Relaxed structures from a DFT study of Ni on Si's site at the C core of the Lomer edge dislocation in SiC (F-43m)

They can include metastable forms and reference structures, such as a clean host or a free molecule. Learned potentials proposed many of the starting structures, and made any amorphous part.

The defect in the dipole's cell (C280NiSi279), relaxed in r2SCAN:
560
Lattice="15.3561 -15.482 -1.5404 15.3562 15.482 1.5401 0 0 12.3218" pbc="T T T"
Si 15.263 -13.797 -0.001
C 16.956 -12.714 -0.001
C 13.952 -12.526 -0.001
Si 15.757 -9.383 -0.001
Si 18.829 -9.44 -0.001
Si 12.745 -9.304 -0.001
Si 9.743 -9.207 -0.001
C 20.434 -8.354 -0.001
C 14.283 -8.253 -0.001
C 17.321 -8.294 -0.001
C 8.198 -8.197 -0.001
C 11.276 -8.198 -0.001
Si 6.651 -5.16 -0.001
Si 9.727 -5.157 0
Si 12.736 -5.066 -0.001
Si 15.734 -4.984 -0.001
Si 18.823 -4.947 -0.001
Si 21.965 -4.887 -0.002
Si 25.117 -4.891 -0.002
C 8.187 -4.173 0
C 5.178 -4.058 0
C 11.197 -4.054 0
C 14.166 -3.902 -0.001
C 17.218 -3.857 -0.001
C 20.341 -3.793 -0.001
C 26.744 -3.804 -0.003
C 23.538 -3.707 -0.003
Si 7.033 -1.036 0
Si 9.335 -1.035 0
Si 4.166 -0.676 0
Si 12.2 -0.675 -0.001
Si 1.104 -0.578 0.005
Si 15.254 -0.581 0
Si 18.361 -0.516 0
Si 28.706 -0.529 0.021
Si 21.556 -0.369 0
Si 25.514 -0.409 -0.008
C 15.035 -14.902 1.532
Si 17.121 -11.622 1.541
Si 14.092 -11.522 1.542
C 18.761 -10.558 1.54
C 12.69 -10.345 1.55
Si 8.193 -7.183 1.539
Si 11.275 -7.18 1.541
Si 14.291 -7.188 1.541
Si 17.329 -7.186 1.541
Si 20.436 -7.206 1.54
Si 23.543 -7.215 1.54
C 6.645 -6.176 1.539
C 9.736 -6.171 1.54
C 12.78 -6.112 1.54
C 15.791 -6.076 1.54
C 18.871 -6.072 1.54
C 21.988 -6.042 1.54
Si 8.186 -3.171 1.54
Si 5.248 -3.015 1.54
Si 11.124 -3.012 1.54
Si 14.042 -2.818 1.54
Si 17.099 -2.757 1.54
Si 20.258 -2.669 1.54
Si 26.816 -2.686 1.539
Si 23.54 -2.555 1.54
C 6.768 -2.046 1.54
C 9.602 -2.045 1.54
C 3.923 -1.758 1.54
C 12.446 -1.755 1.54
C 15.467 -1.668 1.54
C 18.563 -1.611 1.54
C 28.518 -1.642 1.539
C 21.774 -1.486 1.54
C 25.288 -1.515 1.54
Si 6.225 1.435 1.54
Si 10.143 1.436 1.54
Si 3.03 1.6 1.54
Si 13.334 1.598 1.54
Si 16.429 1.661 1.54
Ni 27.748 1.709 1.54
Si 19.459 1.756 1.539
Si 24.902 2.027 1.539
Si 22.291 2.08 1.539
C 8.187 2.408 1.54
C 4.771 2.656 1.54
C 11.6 2.654 1.54
C 14.772 2.755 1.54
C 17.832 2.827 1.54
C 20.731 3.042 1.539
C 26.44 3.047 1.54
C 23.61 3.3 1.539
Si 6.622 5.942 1.54
Si 9.755 5.94 1.54
Si 12.908 6.035 1.54
Si 15.991 6.081 1.54
Si 19.004 6.159 1.539
Si 22.016 6.269 1.539
C 8.188 7.105 1.539
C 11.302 7.123 1.539
C 14.423 7.173 1.54
C 17.462 7.213 1.539
C 20.472 7.27 1.54
Si 18.998 10.409 1.54
Si 12.91 10.525 1.539
Si 16.001 10.488 1.539
C 14.515 11.613 1.538
C 17.565 11.574 1.54
C 15.682 -10.46 1.551
Si 15.302 -13.817 3.075
C 16.961 -12.723 3.077
C 13.912 -12.645 3.067
Si 15.756 -9.381 3.087
Si 18.828 -9.44 3.081
Si 12.743 -9.303 3.088
Si 9.74 -9.208 3.08
C 20.433 -8.355 3.08
C 14.282 -8.252 3.085
C 17.32 -8.294 3.085
C 8.196 -8.198 3.078
C 11.273 -8.198 3.083
Si 6.65 -5.161 3.079
Si 9.726 -5.157 3.08
Si 12.736 -5.066 3.081
Si 15.734 -4.984 3.081
Si 18.823 -4.947 3.081
Si 21.965 -4.887 3.081
Si 25.117 -4.891 3.081
C 8.187 -4.173 3.08
C 5.178 -4.058 3.08
C 11.197 -4.054 3.08
C 14.166 -3.902 3.08
C 17.218 -3.857 3.08
C 20.341 -3.792 3.08
C 26.743 -3.804 3.082
C 23.538 -3.707 3.082
Si 7.033 -1.036 3.08
Si 9.335 -1.035 3.08
Si 4.166 -0.676 3.079
Si 12.199 -0.675 3.08
Si 1.104 -0.578 3.075
Si 15.254 -0.581 3.08
Si 18.361 -0.515 3.079
Si 28.706 -0.529 3.058
Si 21.556 -0.369 3.079
Si 25.514 -0.409 3.087
C 5.888 0.377 3.08
C 10.479 0.378 3.08
C 2.783 0.515 3.079
C 13.58 0.516 3.08
C 16.671 0.576 3.08
C 27.229 0.576 3.09
C 19.77 0.67 3.08
C 24.364 1.044 3.083
C 22.735 1.063 3.079
Si 8.187 3.574 3.08
Si 4.904 3.761 3.08
Si 11.471 3.759 3.08
Si 14.615 3.848 3.08
Si 17.669 3.915 3.08
Si 20.625 4.095 3.079
Si 26.519 4.103 3.086
Si 23.57 4.276 3.077
C 6.596 4.78 3.08
C 9.781 4.779 3.08
C 12.976 4.918 3.08
C 16.076 4.989 3.08
C 19.067 5.103 3.079
C 22.035 5.259 3.076
C 25.096 5.265 3.077
Si 11.297 8.271 3.08
Si 14.409 8.284 3.08
Si 17.449 8.282 3.079
Si 20.465 8.293 3.079
C 9.742 9.437 3.08
C 12.865 9.4 3.08
C 15.947 9.395 3.08
C 18.958 9.361 3.079
Si 14.632 12.709 3.08
Si 17.685 12.661 3.08
C 16.256 13.809 3.08
C 15.06 -14.905 4.617
Si 14.072 -11.563 4.617
Si 17.119 -11.631 4.619
C 18.757 -10.561 4.62
C 15.663 -10.486 4.62
C 12.679 -10.37 4.621
Si 8.192 -7.184 4.62
Si 11.273 -7.179 4.622
Si 14.29 -7.186 4.623
Si 17.328 -7.186 4.623
Si 20.435 -7.206 4.621
Si 23.543 -7.215 4.621
C 6.644 -6.177 4.619
C 9.734 -6.171 4.621
C 12.779 -6.111 4.622
C 15.791 -6.075 4.622
C 18.87 -6.072 4.622
C 21.987 -6.042 4.621
Si 8.186 -3.171 4.62
Si 5.248 -3.015 4.62
Si 11.123 -3.012 4.62
Si 14.042 -2.817 4.62
Si 17.099 -2.756 4.62
Si 20.258 -2.668 4.62
Si 26.82 -2.68 4.622
Si 23.539 -2.553 4.625
C 6.769 -2.046 4.62
C 9.601 -2.045 4.62
C 3.925 -1.758 4.62
C 12.446 -1.755 4.62
C 15.467 -1.668 4.62
C 18.563 -1.611 4.62
C 28.517 -1.618 4.621
C 21.774 -1.485 4.62
C 25.291 -1.511 4.63
Si 6.228 1.435 4.62
Si 10.142 1.436 4.62
Si 3.038 1.598 4.619
Si 13.332 1.598 4.62
Si 16.424 1.661 4.62
Si 19.446 1.756 4.62
Si 27.641 1.757 4.588
Si 22.263 2.081 4.618
Si 24.841 2.073 4.615
C 8.187 2.408 4.62
C 4.774 2.655 4.62
C 11.598 2.654 4.62
C 14.768 2.756 4.62
C 17.823 2.827 4.62
C 20.71 3.045 4.62
C 26.39 3.048 4.617
C 23.556 3.314 4.619
Si 6.621 5.941 4.62
Si 9.754 5.94 4.62
Si 12.907 6.035 4.62
Si 15.99 6.081 4.62
Si 19.002 6.159 4.619
Si 22.014 6.268 4.617
C 8.188 7.105 4.62
C 11.301 7.123 4.62
C 14.422 7.173 4.62
C 17.461 7.214 4.62
C 20.47 7.269 4.618
Si 18.998 10.409 4.62
Si 12.909 10.525 4.621
Si 16.001 10.488 4.621
C 14.515 11.613 4.621
C 17.565 11.574 4.62
Si 15.31 -13.82 6.16
C 13.915 -12.651 6.16
C 16.964 -12.725 6.16
Si 15.746 -9.394 6.16
Si 18.825 -9.443 6.16
Si 12.739 -9.315 6.16
Si 9.734 -9.208 6.16
C 20.43 -8.357 6.16
C 14.277 -8.259 6.16
C 17.313 -8.301 6.16
C 8.192 -8.196 6.16
C 11.272 -8.203 6.16
Si 6.65 -5.161 6.16
Si 9.725 -5.156 6.16
Si 12.735 -5.064 6.16
Si 15.734 -4.982 6.16
Si 18.823 -4.946 6.16
Si 21.965 -4.887 6.162
Si 25.119 -4.89 6.162
C 8.186 -4.173 6.16
C 5.178 -4.058 6.16
C 11.196 -4.053 6.16
C 14.166 -3.9 6.16
C 17.218 -3.856 6.16
C 20.342 -3.792 6.16
C 26.746 -3.802 6.162
C 23.539 -3.706 6.163
Si 7.035 -1.037 6.16
Si 9.336 -1.036 6.16
Si 4.172 -0.677 6.16
Si 12.199 -0.675 6.16
Si 1.119 -0.582 6.159
Si 15.253 -0.581 6.16
Si 18.359 -0.516 6.16
Si 28.729 -0.518 6.156
Si 21.555 -0.368 6.16
Si 25.529 -0.379 6.158
C 5.892 0.377 6.16
C 10.479 0.378 6.16
C 2.793 0.515 6.16
C 13.579 0.516 6.16
C 16.669 0.576 6.16
C 19.767 0.671 6.16
C 27.322 0.666 6.152
C 22.73 1.065 6.159
C 24.366 1.061 6.16
Si 8.186 3.574 6.16
Si 4.903 3.76 6.16
Si 11.47 3.759 6.16
Si 14.613 3.848 6.16
Si 17.664 3.915 6.16
Si 20.616 4.097 6.16
Si 26.484 4.099 6.16
Si 23.552 4.282 6.159
C 6.594 4.779 6.16
C 9.78 4.779 6.16
C 12.975 4.918 6.16
C 16.073 4.99 6.16
C 19.061 5.105 6.16
C 22.022 5.265 6.159
C 25.08 5.267 6.16
Si 11.297 8.271 6.161
Si 14.409 8.284 6.161
Si 17.448 8.282 6.16
Si 20.464 8.292 6.159
C 9.742 9.437 6.162
C 12.865 9.4 6.161
C 15.946 9.395 6.161
C 18.957 9.361 6.16
Si 14.632 12.72 6.157
Si 17.686 12.662 6.158
C 16.258 13.814 6.157
C 15.06 -14.905 7.703
Si 14.072 -11.563 7.704
Si 17.118 -11.631 7.701
C 18.757 -10.561 7.701
C 15.663 -10.486 7.701
C 12.679 -10.37 7.7
Si 8.192 -7.183 7.701
Si 11.273 -7.179 7.698
Si 14.29 -7.186 7.698
Si 17.328 -7.186 7.698
Si 20.434 -7.207 7.7
Si 23.543 -7.215 7.7
C 6.644 -6.177 7.701
C 9.734 -6.171 7.7
C 12.779 -6.111 7.699
C 15.791 -6.075 7.699
C 18.87 -6.072 7.699
C 21.987 -6.043 7.7
Si 8.186 -3.171 7.701
Si 5.249 -3.015 7.701
Si 11.124 -3.012 7.7
Si 14.042 -2.817 7.7
Si 17.099 -2.756 7.7
Si 20.259 -2.668 7.7
Si 26.829 -2.674 7.7
Si 23.541 -2.548 7.7
C 6.77 -2.046 7.701
C 9.602 -2.045 7.701
C 3.927 -1.758 7.7
C 12.446 -1.755 7.7
C 15.467 -1.668 7.701
C 18.563 -1.611 7.701
C 28.524 -1.613 7.7
C 21.775 -1.484 7.7
C 25.314 -1.491 7.7
Si 6.23 1.435 7.7
Si 10.142 1.435 7.701
Si 3.043 1.598 7.701
Si 13.331 1.598 7.7
Si 16.422 1.661 7.7
Si 19.444 1.756 7.701
Si 27.65 1.76 7.7
Si 22.26 2.082 7.7
Si 24.838 2.078 7.7
C 8.187 2.407 7.7
C 4.775 2.655 7.7
C 11.598 2.654 7.7
C 14.767 2.756 7.701
C 17.821 2.828 7.7
C 20.707 3.045 7.701
C 26.389 3.047 7.7
C 23.551 3.317 7.7
Si 6.62 5.941 7.701
Si 9.753 5.94 7.701
Si 12.907 6.035 7.701
Si 15.989 6.082 7.701
Si 19 6.16 7.701
Si 22.009 6.271 7.701
C 8.187 7.104 7.701
C 11.301 7.123 7.701
C 14.421 7.173 7.701
C 17.46 7.214 7.701
C 20.467 7.272 7.701
Si 18.997 10.409 7.7
Si 12.91 10.527 7.701
Si 16 10.491 7.7
C 14.514 11.62 7.7
C 17.566 11.575 7.699
Si 15.302 -13.817 9.246
C 16.961 -12.723 9.243
Si 15.756 -9.381 9.234
Si 18.828 -9.44 9.24
Si 12.743 -9.303 9.233
Si 9.74 -9.208 9.24
C 20.432 -8.355 9.24
C 14.282 -8.252 9.235
C 17.32 -8.294 9.236
C 8.196 -8.197 9.243
C 11.273 -8.198 9.237
Si 6.651 -5.16 9.241
Si 9.726 -5.157 9.24
Si 12.736 -5.066 9.24
Si 15.734 -4.984 9.24
Si 18.823 -4.947 9.24
Si 21.965 -4.888 9.239
Si 25.119 -4.89 9.239
C 8.187 -4.173 9.241
C 5.178 -4.058 9.241
C 11.197 -4.054 9.241
C 14.166 -3.902 9.24
C 17.218 -3.857 9.24
C 20.342 -3.792 9.24
C 26.746 -3.801 9.238
C 23.539 -3.706 9.238
Si 7.035 -1.037 9.241
Si 9.336 -1.036 9.241
Si 4.173 -0.677 9.241
Si 12.199 -0.675 9.241
Si 1.119 -0.582 9.242
Si 15.253 -0.581 9.241
Si 18.359 -0.516 9.241
Si 28.729 -0.518 9.244
Si 21.555 -0.368 9.241
Si 25.529 -0.38 9.243
C 5.892 0.377 9.241
C 10.479 0.378 9.241
C 2.793 0.515 9.241
C 13.579 0.516 9.241
C 16.669 0.576 9.241
C 19.767 0.671 9.241
C 27.322 0.666 9.249
C 22.73 1.065 9.241
C 24.366 1.061 9.241
Si 8.186 3.574 9.241
Si 4.903 3.76 9.241
Si 11.47 3.759 9.241
Si 14.613 3.848 9.241
Si 17.664 3.915 9.241
Si 20.616 4.096 9.241
Si 26.484 4.099 9.241
Si 23.552 4.282 9.242
C 6.594 4.779 9.241
C 9.78 4.779 9.241
C 12.975 4.918 9.241
C 16.073 4.989 9.241
C 19.061 5.105 9.241
C 22.022 5.265 9.242
C 25.08 5.267 9.241
Si 11.298 8.271 9.241
Si 14.409 8.284 9.241
Si 17.448 8.284 9.241
Si 20.464 8.293 9.242
C 9.743 9.437 9.241
C 12.866 9.4 9.241
C 15.945 9.397 9.241
C 18.957 9.362 9.241
Si 14.632 12.722 9.241
Si 17.688 12.661 9.241
C 16.263 13.812 9.241
C 13.912 -12.645 9.253
C 15.035 -14.902 10.789
Si 17.121 -11.623 10.779
Si 14.092 -11.522 10.778
C 18.761 -10.558 10.781
C 15.682 -10.46 10.769
C 12.69 -10.345 10.771
Si 8.193 -7.182 10.782
Si 11.275 -7.179 10.78
Si 14.291 -7.188 10.779
Si 17.329 -7.186 10.779
Si 20.436 -7.206 10.78
Si 23.543 -7.215 10.78
C 6.645 -6.176 10.781
C 9.736 -6.171 10.781
C 12.78 -6.112 10.78
C 15.791 -6.076 10.78
C 18.871 -6.072 10.78
C 21.988 -6.042 10.78
Si 8.186 -3.171 10.781
Si 5.248 -3.015 10.782
Si 11.124 -3.012 10.781
Si 14.042 -2.818 10.781
Si 17.099 -2.757 10.781
Si 20.258 -2.668 10.781
Si 26.82 -2.68 10.778
Si 23.539 -2.553 10.776
C 6.769 -2.046 10.781
C 9.602 -2.045 10.781
C 3.925 -1.758 10.782
C 12.446 -1.755 10.781
C 15.467 -1.668 10.781
C 18.563 -1.611 10.781
C 28.517 -1.618 10.78
C 21.774 -1.485 10.78
C 25.291 -1.511 10.77
Si 6.228 1.435 10.781
Si 10.142 1.435 10.781
Si 3.039 1.598 10.782
Si 13.332 1.598 10.781
Si 16.424 1.661 10.781
Si 19.446 1.756 10.781
Si 27.642 1.757 10.813
Si 22.263 2.081 10.782
Si 24.841 2.073 10.786
C 8.187 2.408 10.781
C 4.774 2.655 10.782
C 11.598 2.654 10.781
C 14.768 2.756 10.781
C 17.823 2.827 10.781
C 20.71 3.044 10.781
C 26.39 3.048 10.784
C 23.556 3.314 10.782
Si 6.621 5.941 10.781
Si 9.754 5.94 10.781
Si 12.907 6.035 10.781
Si 15.99 6.081 10.781
Si 19.002 6.159 10.782
Si 22.014 6.268 10.784
C 8.188 7.104 10.781
C 11.302 7.123 10.781
C 14.422 7.173 10.781
C 17.461 7.214 10.781
C 20.47 7.27 10.783
Si 18.997 10.41 10.782
Si 12.91 10.527 10.781
Si 16 10.491 10.782
C 14.514 11.62 10.782
C 17.565 11.576 10.782
C 5.888 0.377 12.321
C 10.479 0.378 12.321
C 2.783 0.515 12.323
C 13.58 0.516 12.321
C 16.671 0.576 12.321
C 27.229 0.576 12.31
C 19.77 0.67 12.321
C 24.364 1.045 12.318
C 22.735 1.063 12.322
Si 8.187 3.574 12.321
Si 4.904 3.761 12.322
Si 11.472 3.759 12.321
Si 14.615 3.848 12.321
Si 17.669 3.915 12.321
Si 20.625 4.095 12.322
Si 26.519 4.103 12.315
Si 23.57 4.276 12.323
C 6.596 4.78 12.321
C 9.781 4.779 12.321
C 12.977 4.918 12.321
C 16.076 4.989 12.321
C 19.067 5.103 12.322
C 22.034 5.259 12.325
C 25.096 5.265 12.324
Si 11.298 8.271 12.321
Si 14.41 8.284 12.321
Si 17.449 8.283 12.321
Si 20.465 8.293 12.322
C 9.743 9.437 12.32
C 12.866 9.4 12.32
C 15.947 9.395 12.32
C 18.958 9.362 12.322
Si 14.632 12.72 12.325
Si 17.686 12.662 12.323
C 16.258 13.814 12.325
